Within PBE0-D3(BJ)//ωB97X-D3(BJ), the gas-phase dissociative electron attachment e⁻ + InMe2(OSiMe3) → InMe(OSiMe3)⁻ + CH3 (remark: not checked against measurements) is found to have a thermochemical threshold energy at 0 K of 0.71 eV.
the gas-phase dissociative electron attachment e⁻ + WO2Et2 → WO2Et⁻ (rearranged) + C2H5 was studied in r²SCAN-D4//ωB97X-D3(BJ) (remark: not checked against measurements), where its thermochemical threshold energy at 0 K equals 0.13 eV.
the gas-phase dissociative ionization e⁻ + nOctSH → CH3CH2CH2CH2CH2CH2CH2CHSH⁺ + H + 2 e⁻ (parent molecule: 1-octanethiol) was studied in PBE0-D3(BJ)//ωB97X-D3(BJ) (remark: not checked against measurements), where its thermochemical threshold energy at 0 K equals 10.47 eV.
the Cl-loss channel forming MoF<sub>2</sub>Cl<sub>2</sub>⁻ in DEA to gaseous MoF<sub>2</sub>Cl<sub>3</sub> was studied in B2GP-PLYP-D3(BJ)//ωB97X-D3(BJ) (remark: not checked against measurements), where its thermochemical threshold energy at 0 K equals -0.16 eV.
the ionizing electron–Hf(NH<sub>2</sub>) collision yielding NH<sub>2</sub>⁺ + Hf + 2e in the gas phase was studied in ωB97M-V//ωB97X-D3(BJ) (remark: not checked against measurements; an atom's spin-orbit lowering may be too small), where its thermochemical threshold energy at 0 K equals 15.51 eV.
the gas-phase ion-pair formation e⁻ + SnMe2I2 → SnMeI2⁻ + CH3⁺ + e⁻ was studied in B2GP-PLYP-D3(BJ)//ωB97X-D3(BJ) (remark: not checked against measurements), where its thermochemical threshold energy at 0 K equals 9.28 eV.
the gas-phase ion-pair formation e⁻ + Rh(Me-amd)(CO) → Rh(CO)⁺ + Me-amd⁻ + e⁻ (Me-amd: N,N'-dimethylacetamidinato) was studied in PBE0-D3(BJ)//ωB97X-D3(BJ) (remark: not checked against measurements), where its thermochemical threshold energy at 0 K equals 9.32 eV.
Within CCSD(T)//ωB97X-D3(BJ), the gas-phase dissociative electron attachment e⁻ + Hf(MeCp) → Hf + MeCp⁻ (remark: not checked against measurements; spin-contaminated; an atom's spin-orbit lowering may be too small) is found to have a thermochemical threshold energy at 0 K of 2.68 eV.